GePdPtSiTi₂ [P4̄m2], superlattice with 2/2 periodicity | WC (remark: doubtful) | CBM effective mass 0.56 m_e